DFT results

SbAs3Te6 (P21/m), (10-2) slab, Te termination above SbTe by r²SCAN+rVV10 => surface energy σ 0.19 J/m2
Ba3MgRu2O9 (P63/mmc), (10-10) surface, ending in Ba2O2 (out of Ba2Ru2O2) over 2 O, 2 Ru (out of Ba2Ru2O2) and 4 O by r²SCAN => surface energy σ 1.22 J/m2
BiN2F3 (P21/m), (012) slab, Bi termination above NF by r²SCAN+rVV10 => surface energy σ 0.21 J/m2
AgCu3F9 (P21/m), (10-2) slab, 2 F termination above 2 F and AgF by r²SCAN => surface energy σ 0.37 J/m2
Ta5Sb4 (I4/m), (100) slab, Sb termination above Ta by r²SCAN => surface energy σ 1.10 J/m2
NdTiO3 (Pnma), (010) surface, ending in half a plane of NdO over O by r²SCAN+U => surface energy σ 1.98 J/m2
SrCo2(PO4)2 (P-1), (010) slab, O termination above Co by r²SCAN+U => surface energy σ 0.53 J/m2
Sn2Te3 (Pnma), (101) slab, a half-occupied layer of Te termination above Te, a half-occupied layer of Te and Sn by r²SCAN+rVV10 => surface energy σ 0.28 J/m2
Nb3CrB7 (Cmcm), (100) slab, Nb3CrB7 termination above Nb3CrB7 by r²SCAN => surface energy σ 3.31 J/m2
MgZnMnF6 (P-31c), (10-12) slab, 2 F termination above 2 F and MgZn by r²SCAN+U => surface energy σ 0.59 J/m2
Ni(BF4)F (C2/c), (010) surface, ending in 2 F over B by r²SCAN+U => surface energy σ 0.44 J/m2
cobalt monogermanide (Pnma), (101) slab, Ge termination above Ge and 2 Co by r²SCAN => surface energy σ 1.84 J/m2
EuMoO4F (P21/c), (100) surface, ending in O over half a plane of O, Mo, O and O by r²SCAN => surface energy σ 0.52 J/m2
Sc2RuAl3 (P63/mmc), (0001) surface, ending in half a plane of Al over Sc by r²SCAN => surface energy σ 2.02 J/m2
Ba2LaAlTe5 (Cmc21), (010) slab, Te termination above Te by r²SCAN+rVV10 => surface energy σ 0.47 J/m2
KZnAs (P63/mmc), (11-20) slab, a half-occupied layer of KZnAs termination above KZnAs by r²SCAN+rVV10 => surface energy σ 0.72 J/m2
Sr2MnMoO6 (P21/c), (010) surface, ending in O over O by r²SCAN+U => surface energy σ 0.97 J/m2
ordered SnTe0.75Se0.25 (Cmmm), (001) slab, a half-occupied layer of Sn2Te2 termination above Sn2TeSe by r²SCAN+rVV10 => surface energy σ 0.44 J/m2
PbS (Pnma), (100) surface, ending in S over Pb by r²SCAN+rVV10 => surface energy σ 0.49 J/m2
calcium ferrite-type CaAl2O4 (Pnma), (101) surface, ending in O (out of AlO) over half a plane of O, Al (out of AlO) and Ca by r²SCAN => surface energy σ 1.73 J/m2
orthorhombic lanthanum titanium trioxide, (001) slab, 2 O termination above O by r²SCAN => surface energy σ 1.19 J/m2
ScMn4Al8 (I4/mmm), (110) slab, a half-occupied layer of Mn termination above 2 Al by r²SCAN => surface energy σ 1.83 J/m2
B6C (R-3m), (10-14) slab, B termination above 2 B by r²SCAN => surface energy σ 2.71 J/m2
Ba3Ru2O7 (I4/mmm), (001) slab, O termination above Ba by r²SCAN => surface energy σ 0.44 J/m2
ordered BeTe0.6Se0.4 (I-4m2), (100) slab, Be5Te3Se2 termination above Be5Te3Se2 by r²SCAN => surface energy σ 0.43 J/m2
CaMg2Sb2 (P-3m1), (10-12) slab, a half-occupied layer of Ca termination above Mg by r²SCAN+rVV10 => surface energy σ 0.74 J/m2
stannite-type Cu2HgGeS4, (101) slab, a half-occupied layer of Hg termination above S by r²SCAN => surface energy σ 0.49 J/m2
gamma-lithium thiophosphate, (100) slab, Li termination above S by r²SCAN => surface energy σ 0.46 J/m2
C24H26Cd2N4O10 (P-1), (-111) slab, H termination above 2 H by r²SCAN+rVV10 => surface energy σ 0.27 J/m2
AgHg2InTe4 (I-42m), (110) slab, a half-occupied layer of Hg2Te2 termination above AgInTe2 by r²SCAN+rVV10 => surface energy σ 0.39 J/m2
Gd2Si2O7 (Pnma), (010) surface, ending in Gd over 2 O by r²SCAN => surface energy σ 1.53 J/m2
KNaFeSi4O10 (P-1), (01-1) slab, O termination above Fe by r²SCAN+U => surface energy σ 0.64 J/m2